{"compound": "amorphous In-Zn mixed oxide with a molar In-to-Zn ratio of 1:5", "system": "O atom (bonded to 4 Zn; 2.85 Å from the defect) at an O vacancy holding two H (charge 0; as two H on metals; the missing O was bonded to 2 In and 2 Zn; nearest metals Zn at 2.1 Å, Zn at 2.1 Å, In at 2.2 Å, In at 2.8 Å and Zn at 3.2 Å)", "method": "r²SCAN", "remark": "not checked against measurements; a learned potential made the glass; with the core hole its sign may differ", "initial-state O 1s core-level binding energy shift relative to the O average in the defect-free film [eV]": 0.00, "change in the atom's initial-state O 1s binding energy on introducing the defect [eV]": 0.01}
{"compound": "Cu", "space_group": "Fm-3m", "system": "ordered alloy formed by replacing 1 out of every 16 Cu atoms with In, neutral Cu15In cell of symmetry Im-3m, in tension along [110], other stresses relaxed", "method": "PBEsol", "remark": "not checked against measurements; earlier instabilities weren't tested", "ideal tensile strength (ITS, first local maximum in true stress) [GPa]": 4.39, "nominal tensile strain at the stress maximum [%]": 6.2, "change in ideal tensile strength relative to the pure host [%]": -22.6}
{"compound": "alpha-Al2O3", "space_group": "R-3c", "system": "C-Ga pair (C_{Al}–Ga_{Al}), charge +3, C1 symmetry, local vibrational mode: the 3rd highest of 3, mostly of atoms other than the defect's C", "method": "r²SCAN", "remark": "its lab check passed, but had no case like this", "harmonic wavenumber ν̃ [1/cm]": 1050}
{"compound": "monoclinic Al3N4Y", "space_group": "Cm", "system": "Au dopant on an Al site, an ordered alloy, on the 2a site with 4 N neighbours at a mean 1.96 Å", "method": "r2SCAN with HSE06 band edges", "remark": "spin-orbit coupling matters here, and is left out; less sure for a partly filled d or f shell; an unsure finite-size correction; the host's gap may be too narrow", "transition level ε(0/3+) measured from the VBM [eV]": 0.73, "transition level ε(0/3+) measured down from the CBM [eV]": 2.98}